* thermal ALD of MoSi2 on Si-terminated tetragonal MoSi2(112) from Mo(CO)6, then Si2Cl6, then H2, doses: 10 Pa for 2 s then 100 Pa for 10 s then 100 Pa for 10 s, with 5 s purges: a mean-field microkinetic model on rev-vdW-DF2 (worse than guessing on published processes) (remark: this model missed its lab check; the model has no sink for the precursor's carbon, so any that stays limits growth; no growth of MoSi2; that may be false, as this functional puts deposition too far uphill; not yet steady) net Mo growth per cycle (300 °C) 0.00 atoms/nm², net Si growth per cycle (300 °C) 0.0084 atoms/nm²
* Gd- and F-doped o-ZrO<sub>2</sub> (Pca2₁), Gd on 3.12% of cation sites and F on 1.56% of anion sites, stress-free, one quasi-random Zr31GdO63F cell, uniform polarization reversal with oxygen crossing the cation planes, through Pbcm: r2SCAN (remark: the same calculation in r2SCAN+rVV10 missed its lab check; real films switch at far lower fields) intrinsic coercive field from the path's steepest slope (forward) 14.3 MV/cm, intrinsic coercive field from the path's steepest slope (backward) 14.3 MV/cm
* TiO<sub>2</sub>:Sc,Mo (rutile, 2 Sc_Ti + 1 Mo_Ti in 8 f.u.), lowest arrangement found, stress-free, space group Imm2, the ideal rutile cell's axes a ≤ b, single domain at 0 K and fixed strain: LDA (remark: the same calculation in r2SCAN+rVV10 missed its lab check; the cell is polar, so this may be a frozen ferroelectric's response; undoped rutile TiO2 comes out much too soft) lowest principal static permittivity 23.5, middle principal static permittivity 56.0, highest principal static permittivity 81.7
* amorphous Al<sub>2</sub>O<sub>3</sub> substrate (OH density 7.2/nm²) after the tetrakis(dimethylamino)molybdenum precursor chemisorbs on O-H* and loses one ligand as dimethylamine to leave O-Mo(NMe2)3*, reaction Mo(NMe2)3* + H2 → MoH(NMe2)2* + HNMe2, 1.11 nm² cell, gas at 10 Pa: transition-state theory on ωB97M-V//r²SCAN+rVV10 (remark: not checked against measurements; a spin crossing wasn't calculated; a structure isn't fully relaxed; its electronic state is in doubt; one patch of a glass that a learned potential made; the path was followed in a higher electronic state; the precursor's own reaction is doubtful; the slab has a lower form) log10 of the net rate per site in s⁻¹, ignoring competing reactions (150 °C) -8.0, log10 of the net rate per site in s⁻¹, ignoring competing reactions (250 °C) -6.0, log10 of the net rate per site in s⁻¹, ignoring competing reactions (350 °C) -4.6, log10 of the net rate per site in s⁻¹, ignoring competing reactions (450 °C) -3.5
* the gas-phase ion-pair formation e⁻ + Se(NH2)(NEtMe) → Se(NEtMe)⁺ + NH2⁻ + e⁻: ωB97M-V//ωB97X-D3(BJ) (remark: not checked against measurements) thermochemical threshold energy at 0 K 9.16 eV
* the gas-phase dissociative electron attachment e⁻ + Ir(PF3)2 → Ir(PF3)⁻ + PF3: r²SCAN-D4//ωB97X-D3(BJ) (remark: not checked against measurements; a ground state's spin is unsure) thermochemical threshold energy at 0 K 0.54 eV
* second intermediate in the aqueous cleavage of the Si-O bond of Si(OH)2F-OSiH3 (a cluster model of SiO2) by acid hydrolysis with H3O⁺, 2 further explicit waters, etchant at 1 mol/L, associative path; at this point: adduct: ωB97M-V/SMD//B3LYP-D4 Si-O Wiberg bond order (bond to the leaving group) 0.36, intrinsic atomic orbital charge on the central Si 1.94 e, intrinsic atomic orbital charge on the leaving O -0.83 e
* HN(CH<sub>3</sub>)<sub>2</sub>/W(110) adsorption system: r²SCAN+rVV10//rev-vdW-DF2 (remark: the same calculation in rev-vdW-DF2 missed its lab check) adsorption energy (negative if bound) -1.57 eV, formation energy (against CH4(g), NH3(g) and H2(g)) 0.55 eV
* O diffusion in bulk fcc Rh: RPBE (remark: the same calculation in r2SCAN missed its lab check) energy of the substitutional O above the most stable state of O there 0.17 eV, energy of the interstitial O above the most stable state of O there 0.00 eV
* Σ29 (520)[001] symmetric tilt grain boundary in rock-salt TiN: r2SCAN (remark: not checked against measurements) grain boundary energy 1.987 J/m², excess volume per area 0.76 Å
* hydrogen-covered Si<sub>0.75</sub>Ge<sub>0.25</sub> (001) surface with 2×1 periodicity, apart from the reaction site, with in-plane lattice constrained to silicon (ε = −1.0%), reaction Si2H6(g) → SiH3* + SiH3* (dissociative adsorption) at the two atoms of one dimer (bare Si and bare Si), 2.36 nm² cell: r²SCAN+rVV10 (remark: this method missed its lab check on barriers; one random arrangement of the alloy) activation barrier (from the adsorbed state) 0.55 eV, transition-state energy (relative to the separated reactants) 0.09 eV, reverse barrier 2.75 eV, overall barrier (largest rise from any state to a later one) 0.55 eV
* a proton bound to O at the 180° domain wall on (100) in polar orthorhombic (Pca21) Hf0.5Zr0.5O2, with the tetragonal pattern kept and the polar layers in register, cations ordered in planes that alternate along c, charge +1, defect at (0.25, 0.75, 0.25) of the non-polar parent's cell, 3-fold O site, one defect per 51 Å² of wall: r²SCAN on r²SCAN+rVV10 geometries (remark: not checked against measurements; uncorrected for its images' field, which can attract the wall) size of its energy difference between the two domains 0.021 eV
* beta-Si<sub>3</sub>N<sub>4</sub> (0001) with 6.0 OH and 6.0 NH groups per nm², reaction Hacac → acac* + H* (by O-H scission, opening one of the surface's Si-N bonds; Hacac = acetylacetone (enol)), 1.50 nm² cell: r²SCAN+rVV10 (remark: not checked against measurements; the slab has a lower form) reaction energy (from the separated reactants to the adsorbed products) 0.74 eV
* single fluorine atom on a suspended graphene membrane with one carbon atom missing: RPBE-D3(0) on r²SCAN+rVV10 geometries (remark: r2SCAN+rVV10 missed the one such barrier measured; only between two bound sites, not for getting free; partly strain, at r2SCAN+rVV10's lattice constant) barrier to pass through the sheet from where it lands 3.30 eV
* hcp zinc: r2SCAN (remark: not checked against measurements) product ρλ of resistivity and mean free path (constant mean free path, along a) 10.4 ×10⁻¹⁶ Ω m², product ρλ of resistivity and mean free path (constant mean free path, along c) 7.98 ×10⁻¹⁶ Ω m², product ρλ of resistivity and mean free path (constant mean free path, averaged over directions) 9.45 ×10⁻¹⁶ Ω m²
* Ti substituted at the Mo position in non-crystalline MoN, mean over sites: r2SCAN (remark: a learned potential made the glass) Bader charge of Ti 1.72 e, Bader volume of Ti 8.5 Å³, magnetic moment of Ti 0.0 μB, distance from Ti to its nearest atom 1.97 Å
* reaction Ru(C6H6)(chd)* → Ru(cyclo[CH2CHCHCHCHCH])(C6H6)* + H* on Ru(0001), chd: 1,3-cyclohexadiene: harmonic transition-state theory on r²SCAN+rVV10//rev-vdW-DF2 (remark: the same calculation in rev-vdW-DF2 missed its lab check on barriers) log10 of the forward rate constant in s⁻¹ (200 °C) -0.3, log10 of the forward rate constant in s⁻¹ (300 °C) 1.9, log10 of the forward rate constant in s⁻¹ (400 °C) 3.5, log10 of the backward rate constant in s⁻¹ (300 °C, per site at unit coverages) -23.8, log10 of the reaction probability per collision from the gas (300 °C) 0.0
* Ba-substituted perovskite SrTiO<sub>3</sub> (1 Ba on Sr sites per 4 formula units), (001) film at -2% biaxial strain, space group Cmm2, pseudocubic axes a ≤ b: r²SCAN+rVV10 (remark: not checked against measurements; for one orientation of the dopants; its symmetry isn't settled) lattice constant a 3.846 Å, lattice constant b 3.846 Å, lattice constant c 4.019 Å, volume per formula unit 59.45 Å³, mean bond angle at the anions that join octahedra 174.0 degrees
* gas-phase dissociative electron attachment e⁻ + MoCl3(NEt2) → MoCl2(NEt2) + Cl⁻: PBE0-D3(BJ)//ωB97X-D3(BJ) (remark: not checked against measurements) thermochemical threshold energy at 0 K -0.10 eV
* cobalt (P6<sub>3</sub>/mmc, No. 194), decohesion at a (0001) layer of yttrium atoms substituting for cobalt, 4.78 Y per nm² or 1 per 4 primitive cells of the plane, neutral cell, cut between atomic planes 1.98 Å apart: PBEsol traction (at a rigid opening of 0.25 Å) 22.1 GPa, traction (at a rigid opening of 0.45 Å) 28.2 GPa, traction (at a rigid opening of 0.57 Å) 28.9 GPa, traction (at a rigid opening of 0.65 Å) 28.7 GPa, traction (at a rigid opening of 0.9 Å) 25.5 GPa, traction (at a rigid opening of 1.4 Å) 16.3 GPa
* β-Ga2O3 (C2/m) with Nb on 4.17% of the Ga sites (1.6×10²¹ cm⁻³), periodic array of neutral dopants, site beside 6 O, at the undoped r2SCAN lattice, site symmetry m, no spin-orbit coupling: r2SCAN (remark: the same calculation in HSE06 missed its lab check; dopant states pin the Fermi level, so the carrier count is an estimate) Fermi level above the valence band edge 3.874 eV, rise of the absorption edge 0.914 eV, optical effective mass of the electrons 0.398 m_e, unscreened plasma energy 1.39 eV
* non-crystalline In-Ga oxide of metal composition In:Ga = 1:5, Ga atom (bonded to 4 O; 3.66 Å from the defect) at an O vacancy holding one H (charge -1; as H on metal; the missing O was bonded to 3 Ga; nearest metals Ga at 1.8 Å, Ga at 1.9 Å, Ga at 2.2 Å, Ga at 3.3 Å and Ga at 3.9 Å): HSE06 on r²SCAN geometries (remark: such values missed their lab check; a learned potential made the glass; metals trap two of the electrons, and in HSE06 such forms are almost never as stable as charge +1; the sign means little, as η is near 1) quadrupole coupling C_Q of ⁷¹Ga 14.5 MHz
* clean Si(001)-2x1, one subsurface As just under the site, reaction Si2H6(g) → Si2H5* + H* (dissociative adsorption) at the two atoms of one dimer (bare Si and bare Si), 2.36 nm² cell: HSE06-D3(BJ)//r²SCAN+rVV10 (remark: not checked against measurements; its electronic state is in doubt) adsorption energy before reaction (negative if bound) -0.76 eV, reaction energy (from the separated reactants to the product) -2.49 eV
* an extra H atom in amorphous Ti35Si22N43, mean over cells, most stable site half filled in equilibrium with ideal H2 gas: PBEsol on rescaled r²SCAN geometries (remark: not checked against measurements; a learned potential made the glass) log10 of the gas pressure in bar (25 °C) -7.3, log10 of the gas pressure in bar (100 °C) -4.5, log10 of the gas pressure in bar (400 °C) 0.6
* gas-phase reaction GaF → Ga + F: PBE0-D3(BJ) Ga-F distance to the leaving ligand in the reactant 1.783 Å, total Wiberg-Mayer bond order to the leaving ligand 0.75, relaxed force constant of the bond that breaks 327 N/m, Bader charge on the leaving ligand in the reactant -0.77 e, electronic dissociation energy to unrelaxed fragments 573 kJ/mol
* the gas-phase ion-pair formation e⁻ + HfF2Cl2 → HfF2Cl⁺ + Cl⁻ + e⁻: r²SCAN-D4//ωB97X-D3(BJ) (remark: not checked against measurements) thermochemical threshold energy at 0 K 9.68 eV
* amorphous In-Ga-Zn oxide (In:Ga:Zn = 1:3:6), In atom (neighbours O at 2.08, 2.20, 2.21, 2.26, 2.27 and 2.27 Å; nearest metal Ga at 3.07 Å), defect-free, quenched sample 2: r²SCAN ΔSCF (remark: not checked against measurements; a learned potential made the glass) core-level In 3d binding-energy shift (relative to its element's mean in the defect-free film) -0.13 eV
* solid HgBr2, molecular crystal, space group Cmc21, 2 formula units per primitive cell: r²SCAN+rVV10//rev-vdW-DF2 (remark: the same calculation in rev-vdW-DF2 missed its lab check on differences between like compounds) static sublimation energy (no vibrations) 92.8 kJ/mol, sublimation enthalpy at 298 K 89.2 kJ/mol
* adatom of O on free-standing pentagonal monolayer PdSe<sub>2</sub>: r²SCAN+rVV10 + SOC (remark: such values missed their lab check) transition level above valence band (0/-1) 2.01 eV, transition level below conduction band (0/-1) -0.40 eV, transition level relative to the vacuum level (0/-1) -3.60 eV
* CH<sub>3</sub>I on the Al/Ir-terminated (110) surface of IrAl: detailed balance with unit sticking on r²SCAN+rVV10//rev-vdW-DF2 (remark: the same calculation in rev-vdW-DF2 missed its lab check on binding energies) log10 of the desorption rate constant in s⁻¹ (200 °C) 4.4, log10 of the desorption rate constant in s⁻¹ (300 °C) 6.2, log10 of the desorption rate constant in s⁻¹ (400 °C) 7.5
* hydrogenated amorphous silicon nitride (SiN:H) with 20% H (modelled as Si44N62H26), reaction Si-H + H2S → Si-SH + H2 of one molecule with one Si-H bond, at one 1.47 Å bond picked for a low transition state, with the attacked Si bonded to 1 H and 3 N, and the leaving H to 1 Si: PBE0-D3(BJ) on r²SCAN+rVV10 geometries (remark: the same calculation in r2SCAN+rVV10 missed its lab check on reaction energies; the glass is a bond-switching model) reaction energy (from the free gas and the empty glass, with the by-product removed to the gas, negative if favourable) 0.03 eV
* B-tantala (C2/c, No. 15), vanadium on the tantalum site: DD-RSH-CAM (remark: this method missed its lab check on levels) zero phonon line (hole capture at charge -2) 3.34 eV, relaxation energy (hole capture at charge -2) 1.38 eV, mean phonon energy (hole capture at charge -2) 86 meV, lower bound on the Huang Rhys factor (hole capture at charge -2) 15.9, classical barrier to nonradiative capture (hole capture at charge -2) 0.70 eV, emission peak if radiative (hole capture at charge -2) 1.96 eV